Computed values

At the transition-state theory on r²SCAN+rVV10 level, tricarbonyl(trimethylenemethane)ruthenium adsorbed on a full inhibitor layer of 3-hexyne (bound by hexyne → C6H9* + ½ H2; 3.4 per nm²), less one molecule per cell, on bare tungsten(110) (1.48 nm² supercell, gas pressure 10 Pa) (remark: not checked against measurements; with estimated vibrations) shows a log10(θ) at adsorption-desorption equilibrium for the intact molecule, 250 °C, reactions ignored of -3.7. At the transition-state theory on r²SCAN+rVV10 level, H2 adsorbed on a-MoO$_3$ with 4.1 OH/nm² (Mo native oxide model) (1.46 nm² supercell, gas pressure 10 Pa) (remark: not checked against measurements; one patch of a glass that a learned potential made) shows a log10(θ) at adsorption-desorption equilibrium for the intact molecule, 250 °C, reactions ignored of -7.9. At the transition-state theory on r²SCAN+rVV10 level, tricarbonyl(2,3-dimethylbutadiene)ruthenium adsorbed on a full inhibitor layer of butylphosphonic acid (bound by BuPO3H2 → PC4H10O3* + ½ H2; 5.4 per nm²) on bare Cu(111) (1.48 nm² cell, gas at 10 Pa) (remark: not checked against measurements; with estimated vibrations) shows a log10(θ) at adsorption-desorption equilibrium for the intact molecule, 250 °C, reactions ignored of -11.3. According to transition-state theory on ωB97M-V//r²SCAN+rVV10, HfCl4 adsorbed on a full inhibitor layer of dichlorodimethylsilane (bound by SiMe2Cl2 + H* → SiC2H6Cl* + HCl; 2.8 per nm²), less one molecule per cell, on a-SiO$_2$ with a surface OH coverage of 4.1 per nm² (1.45 nm² supercell, gas pressure 10 Pa) (remark: not checked against measurements; one patch of a glass that a learned potential made; the slab has a lower form; with estimated vibrations) has a log10(θ) at adsorption-desorption equilibrium for the intact molecule, 250 °C, reactions ignored of -3.8. At the transition-state theory on optB88-vdW//r²SCAN+rVV10 level, H2 adsorbed on β-Si3N4(0001) with 6.0 OH and 6.0 NH per nm², carrying the product of O-H* + MoO2Br2 → O-MoO2Br* + HBr (1.50 nm² supercell, gas pressure 10 Pa) (remark: not checked against measurements; the reference surface relaxed to a lower form; the slab has a lower form) shows a log10(θ) at adsorption-desorption equilibrium for the intact molecule, 250 °C, reactions ignored of -7.9. At the transition-state theory on optB88-vdW//r²SCAN+rVV10 level, bis(2,4-dimethylpentadienyl)ruthenium adsorbed on a full inhibitor layer of butanethiol (bound by BuSH → C4H9S* + ½ H2; 5.7 per nm²) on bare ruthenium(0001) (1.57 nm² supercell, gas pressure 10 Pa) (remark: not checked against measurements; with estimated vibrations) shows a log10(θ) at adsorption-desorption equilibrium for the intact molecule, 250 °C, reactions ignored of -8.9. According to transition-state theory on optB88-vdW//r²SCAN+rVV10, GeH4 adsorbed on (110)-oriented silicon terminated with one hydrogen per topmost surface atom (1.25 nm² supercell, gas pressure 10 Pa) (remark: not checked against measurements) has a log10(θ) at adsorption-desorption equilibrium for the intact molecule, 250 °C, reactions ignored of -8.2. According to transition-state theory on r²SCAN+rVV10, H2 adsorbed on a full inhibitor layer of HCOOH (bound by HCOOH + OH* → CHO2* + H2O; 4.5 per nm²) on a-Al$_2$O$_3$ with a surface OH coverage of 7.2 per nm² (1.11 nm² supercell, gas pressure 10 Pa) (remark: this method missed its lab check on layers' densities and losses; one patch of a glass that a learned potential made; the slab has a lower form) has a log10(θ) at adsorption-desorption equilibrium for the intact molecule, 250 °C, reactions ignored of -7.9. According to transition-state theory on rev-vdW-DF2//r²SCAN+rVV10, (2,4-dimethylpentadienyl)(ethylcyclopentadienyl)ruthenium adsorbed on a full inhibitor layer of pyridine (bound by pyridine → C5H4N* + ½ H2; 4.5 per nm²) on clean TiN(100) (1.78 nm² supercell, gas pressure 10 Pa) (remark: not checked against measurements; with estimated vibrations) has a log10(θ) at adsorption-desorption equilibrium for the intact molecule, 250 °C, reactions ignored of -10.6. At the transition-state theory on r²SCAN+rVV10 level, tetrakis(dimethylamido)hafnium adsorbed on a full inhibitor layer of butylphosphonic acid (bound by BuPO3H2 → PC4H10O3* + ½ H2; 5.9 per nm²), less one molecule per cell, on bare molybdenum(110) (1.54 nm² supercell, gas pressure 10 Pa) (remark: not checked against measurements; the reference layer relaxed to a lower form; with estimated vibrations) shows a log10(θ) at adsorption-desorption equilibrium for the intact molecule, 250 °C, reactions ignored of -10.0. According to transition-state theory on HSE06-D3(BJ)//r²SCAN+rVV10, H2O adsorbed on a full inhibitor layer of chlorotrimethylsilane (bound by SiMe3Cl + H* → SiC3H9* + HCl; 2.5 per nm²) on a-HfO$_2$ with a surface OH coverage of 6.7 per nm² (1.19 nm² supercell, gas pressure 10 Pa) (remark: r2SCAN+rVV10 missed its lab check on layers' densities and losses; one patch of a glass that a learned potential made) has a log10(θ) at adsorption-desorption equilibrium for the intact molecule, 250 °C, reactions ignored of -4.3. According to transition-state theory on rev-vdW-DF2//r²SCAN+rVV10, HfCl4 adsorbed on a full inhibitor layer of bis(dimethylamino)dimethylsilane (bound by SiMe2(NMe2)2 + 2 H* → SiC4H13N* + C2H7N; 2.0 per nm²), less one molecule per cell, on W native oxide, modeled as a-WO$_3$ with 4.1 OH/nm² (1.46 nm² supercell, gas pressure 10 Pa) (remark: not checked against measurements; one patch of a glass that a learned potential made; with estimated vibrations) has a log10(θ) at adsorption-desorption equilibrium for the intact molecule, 250 °C, reactions ignored of 0.0. At the transition-state theory on r²SCAN+rVV10 level, MoO2Cl2 adsorbed on a full inhibitor layer of ethanol (bound by EtOH → C2H5O* + H*; 5.1 per nm²), less one molecule per cell, on bare C54-TiSi2(001) (1.57 nm² cell, gas at 10 Pa) (remark: not checked against measurements; the slab has a lower form; with estimated vibrations) shows a log10(θ) at adsorption-desorption equilibrium for the intact molecule, 400 °C, reactions ignored of -0.9.